Computed values

Task: estimate the r²SCAN+rVV10 result for orthorhombic nickel monoboride (010) grown on orthorhombic Ta$_{5}$B$_{6}$(010).
Answer: shortest interatomic distance across the interface 1.80 Å

Task: estimate the r²SCAN+rVV10 result for C2/m CuAl(001) on R-3m Ba3V2O8(01-12).
Answer: shortest interatomic distance across the interface 1.82 Å and interfacial dipole energy 1.58 eV

Q: What does r²SCAN+rVV10 give for Fddd TiSi2(111) on P3221 SiO2(01-11)?
A: The shortest interatomic distance across the interface is 1.64 Å.

Q: What does r²SCAN+rVV10 give for Cmcm ScGe2(010) on I4/m Ba2CaWO6(110)?
A: The shortest interatomic distance across the interface is 2.03 Å and the interfacial dipole energy is 0.12 eV.

Q: What does r²SCAN+rVV10 give for hexagonal LaZn$_{5}$(10-10) grown on tetragonal magnesium germanium phosphide (110)?
A: The shortest interatomic distance across the interface is 2.47 Å and the interfacial dipole energy is -1.21 eV.

Q: What does r²SCAN+rVV10 give for Pnma TiSi(001) on P63/m Si3N4(0001)?
A: The shortest interatomic distance across the interface is 1.81 Å and the interfacial dipole energy is -0.39 eV.

Task: estimate the r²SCAN+rVV10 result for I-42d MgGeP2(101) on I-42d CuGaSe2(101), fit 2.
Answer: shortest interatomic distance across the interface 2.16 Å

Task: estimate the r²SCAN+rVV10 result for hexagonal titanium(10-11) grown on cubic titanium cobalt antimonide (110).
Answer: shortest interatomic distance across the interface 2.31 Å and interfacial dipole energy 0.04 eV

Q: What does r²SCAN+rVV10 give for hexagonal SrAg$_{5}$(10-10) grown on orthorhombic As$_{2}$SO$_{6}$(001)?
A: The shortest interatomic distance across the interface is 2.50 Å and the interfacial dipole energy is -1.02 eV.

Task: estimate the r²SCAN+rVV10 result for tetragonal platinum manganese (110) grown on rhombohedral Sb$_{2}$TeSe$_{2}$(0001).
Answer: shortest interatomic distance across the interface 2.62 Å

Q: What does r²SCAN+rVV10 give for orthorhombic copper monotelluride (001) grown on orthorhombic barium titanate (100)?
A: The shortest interatomic distance across the interface is 3.30 Å and the interfacial dipole energy is 1.53 eV.

Task: estimate the r²SCAN+rVV10 result for cubic rhodium silicide (100) grown on rhombohedral AgScO$_{2}$(01-12).
Answer: shortest interatomic distance across the interface 1.74 Å and interfacial dipole energy 0.87 eV

Q: What does r²SCAN+rVV10 give for Pm-3m Pd3Sn(100) on I41/amd ScPO4(110)?
A: The shortest interatomic distance across the interface is 2.21 Å and the interfacial dipole energy is 0.19 eV.

Q: What does r²SCAN+rVV10 give for Fm-3m Pd(110) on Pmc21 InGaN2(100) [wurtzite (11-20)]?
A: The shortest interatomic distance across the interface is 2.08 Å and the interfacial dipole energy is 0.50 eV.

Task: estimate the r²SCAN+rVV10 result for tetragonal Ti$_{3}$Ge(110) grown on rhombohedral alumina(01-12).
Answer: shortest interatomic distance across the interface 2.03 Å and interfacial dipole energy 0.57 eV

Q: What does r²SCAN+rVV10 give for Pm-3m Ni3Si(111) on C2/c Ta2O5(100)?
A: The shortest interatomic distance across the interface is 1.77 Å and the interfacial dipole energy is 0.35 eV.

Task: estimate the r²SCAN+rVV10 result for tetragonal silver gallium selenide (101) grown on tetragonal magnesium germanium phosphide (101), lattice match 2.
Answer: shortest interatomic distance across the interface 2.39 Å

Q: What does r²SCAN+rVV10 give for hexagonal aluminum diboride (0001) grown on monoclinic Ga$_{4}$GeO$_{8}$(20-1)?
A: The shortest interatomic distance across the interface is 1.82 Å and the interfacial dipole energy is -0.97 eV.

Task: estimate the r²SCAN+rVV10 result for orthorhombic zirconium disilicide (010) grown on rhombohedral KPrO$_{2}$(10-14).
Answer: shortest interatomic distance across the interface 2.10 Å and interfacial dipole energy 2.41 eV

Task: estimate the r²SCAN+rVV10 result for hexagonal Hf$_{5}$Si$_{3}$(10-10) grown on rhombohedral RbSmO$_{2}$(10-14).
Answer: shortest interatomic distance across the interface 2.05 Å and interfacial dipole energy 3.87 eV

Q: What does r²SCAN+rVV10 give for I4/mcm CuAl2(110) on I-42d SiO2(101)?
A: The shortest interatomic distance across the interface is 1.86 Å.

Task: estimate the r²SCAN+rVV10 result for cubic LuIr$_{2}$(111) grown on rhombohedral alumina(01-12).
Answer: shortest interatomic distance across the interface 2.12 Å and interfacial dipole energy 0.28 eV

Task: estimate the r²SCAN+rVV10 result for hexagonal ruthenium(10-11) grown on monoclinic hafnium triselenide (001).
Answer: shortest interatomic distance across the interface 2.43 Å and interfacial dipole energy 0.07 eV

Q: What does r²SCAN+rVV10 give for P-6m2 WC(10-10) on Fm-3m SrS(100)?
A: The shortest interatomic distance across the interface is 1.84 Å and the interfacial dipole energy is 2.04 eV.